DFT results

Task: estimate the ωB97M-V//ωB97X-D3(BJ) result for gas-phase fragmentation of the InHF⁻ anion to InF⁻ and atomic hydrogen (remark: not checked against measurements).
Answer: 0 K dissociation energy 2.52 eV

Q: What does B2GP-PLYP-D3(BJ)//ωB97X-D3(BJ) give for the gas-phase dissociative ionization e⁻ + MoCpCl(CO)3 → MoCl(CO)3⁺ + Cp + 2 e⁻ (remark: not checked against measurements)?
A: The thermodynamic threshold energy at 0 K is 12.17 eV.

Task: estimate the HSE06 on r²SCAN geometries result for an O atom (neighbours Ga at 1.90 Å (which has 4 O), In at 2.06 Å (4 O), In at 2.14 Å (6 O); 2.94 Å from the defect) at an O vacancy holding one H (charge +1; as H on metal; the missing O was bonded to 1 In, 1 Ga and 1 Zn; nearest metals Ga at 1.8 Å, In at 2.3 Å, Zn at 2.6 Å, Ga at 3.3 Å and Zn at 3.5 Å) in amorphous In-Ga-Zn-O (In:Ga:Zn = 2:1:1) (remark: such values missed their lab check; a learned potential made the glass).
Answer: ¹⁷O quadrupolar coupling constant C_Q 5.28 MHz and electric-field-gradient (EFG) asymmetry η 0.67

Q: What does r²SCAN+rVV10 give for hydroxylated rutile SnO2(110), with 4.7 terminal OH and 4.7 bridging OH per nm², after adsorbing 0.8 HCl per nm² (cell area 1.29 nm²) (remark: sensitive to the slab's thickness)?
A: The VBM of the upper half of the slab vs. vacuum is -7.47 eV and the lowest unoccupied state in the upper half of the slab, referenced to the vacuum level is -5.24 eV.

Task: estimate the BEEF-vdW on rescaled rev-vdW-DF2 geometries result for the Rh(110) slab with a single Al-for-Rh substitution at 1.2 Å depth (remark: the same calculation in rev-vdW-DF2 missed its lab check on pure metals; reference state: run without spin, though it may be magnetic).
Answer: impurity segregation energy, E(this site) − E(same site type 5.2 Å deep) -0.18 eV

Task: estimate the rev-vdW-DF2 result for an isolated Ru adatom on clean Ta-terminated θ-TaN(0001).
Answer: nearest Ta neighbor distance in the transition-state geometry of the most favorable hop 2.41 Å, adatom z coordinate at the saddle point of the easiest hop, with the clean surface's topmost atom at z = 0 1.85 Å, Bader charge at the transition state of the lowest-barrier hop -0.86 e and adatom local spin magnetic moment, magnitude, by Hirshfeld analysis at the saddle of the minimum-barrier hop 0.00 μB

Q: What does RPBE//r²SCAN+rVV10 give for the reaction SiH3(g) + H* → SiH4(g) (abstraction by a radical) at a surface Si atom at a step's edge on hydrogen-covered silicon (001)-2×1 surface containing nonrebonded SB steps (surface supercell of 4.73 nm²) (remark: not checked against measurements)?
A: The reaction energy with both reactants and products at infinite separation is -0.57 eV, the E_rxn with the gaseous product still adsorbed, relative to the separated reactants is -0.36 eV and the energy of desorption of the gaseous product is -0.21 eV.

Task: estimate the LAK on r²SCAN geometries result for a Zn atom (bonded to 5 O; 3.80 Å from the defect) at an O vacancy holding one H (charge -1; as H on metal; the missing O was bonded to 1 In and 3 Ga; nearest metals Ga at 2.0 Å, Ga at 2.2 Å, Ga at 2.5 Å, In at 2.5 Å and In at 2.9 Å) in a-InGaZnO4 (remark: such values missed their lab check; a learned potential made the glass; metals trap two of the electrons, and in HSE06 such forms are almost never as stable as charge +1).
Answer: ⁶⁷Zn quadrupole coupling C_Q (eQV_zz/h) 22.9 MHz

Q: What does DFT (r2SCAN) give for Zn replacing Ti at the (011) twin boundary in C54-phase TiSi2 (areal solute density 1/1.13 nm⁻², indices referred to a cell with a < b < c) (remark: not checked against measurements; the fracture surfaces are metastable)?
A: The change in ideal work of separation per segregant atom, Rice-Wang thermodynamic model, segregant at its most favourable site on either fracture surface (negative if embrittling) is -2.05 eV, the W_sep(segregated) − W_sep(clean), solute at the lowest-energy site on either fracture surface is -0.29 J/m2 and the free-surface segregation energy ΔE_seg^FS in TiSi2, relative to the solute on a substitutional bulk site, for the most stable site on either fracture surface (negative = segregation favored) is -2.69 eV.

Task: estimate the DFT (r2SCAN) result for an In atom (bonded to 6 O at 2.04 to 2.41 Å) (the higher in coupling of 2 such) in amorphous In-Ga-Zn oxide (In:Ga:Zn = 5:1:3) (defect-free, quenched sample 4) (remark: such values missed their lab check, which had only other elements; a learned potential made the glass).
Answer: ¹¹⁵In NQCC (C_Q) 192 MHz and electric-field-gradient (EFG) asymmetry η 0.83

Q: What does rev-vdW-DF2 give for the band of the Si-N stretch of NH2 bonded to Hf and Si (mixed with the motion of the slab's own bonds; one mode per cell) at the reacting site after the step N-H* + Hf(NEtMe)4 → N-Hf(NEtMe)3* + HNEtMe on β-Si3N4(0001) with 6.0 NH2 and 6.0 NH per nm² (1.5 nm² cell) (remark: not checked against measurements; the product may have lower forms)?
A: The IR intensity per cell from the dynamic dipole normal to the surface is 39 km/mol.

Task: estimate the hybrid DFT (HSE06) result for Ag at an interstitial site in alpha-quartz silica (total magnetic moment 1 μB for q = +2 and 0 μB for q = +1) (remark: such energies were too low in their lab check).
Answer: vertical photoluminescence energy for electron capture at charge +2 6.47 eV and vertical optical transition energy for hole ionization at q = +2 1.35 eV

Q: What does RPBE//rev-vdW-DF2 give for the gas-to-solid reaction forming one NbSi2(s) from NbI5(g) and 13/2 SiH2I2(g), with 9/2 SiI4(g) and 13/2 H2(g) as by-products (remark: this method missed its lab check, putting depositions too far uphill)?
A: The reaction energy from total electronic energies is -1.01 eV, the Gibbs reaction energy at 200 °C, all gases at 1 bar each is -2.31 eV, the Gibbs reaction energy at 300 °C, all gases at 1 bar each is -2.54 eV and the Gibbs reaction energy at 400 °C, all gases at 1 bar each is -2.78 eV.

Q: What does rev-vdW-DF2 give for C2H4 adsorbed on the Al-terminated RuAl(100) surface precovered with 9.3 Al atoms/nm² (A = 1.07 nm²) (remark: this method missed its lab check on clean surfaces)?
A: The adsorption energy E_ads (negative = bound) is -0.96 eV and the adsorption energy difference from the bare surface (positive if weaker) is -0.02 eV.

Q: What does CCSD(T)//ωB97X-D3(BJ) give for the gas-phase ion-pair formation e⁻ + HNEt2 → CH3CH2NHCH2⁺ + CH3⁻ + e⁻ (parent molecule: diethylamine) (remark: not checked against measurements)?
A: The thermodynamic threshold energy at 0 K is 9.08 eV.

Task: estimate the DFT (PBEsol) result for random substitution of aluminum by hafnium in HfAl (#63) (12% of Al sites, equivalent to 6.2 per 100 total lattice sites).
Answer: density of states at the Fermi level 0.65 states/(eV atom)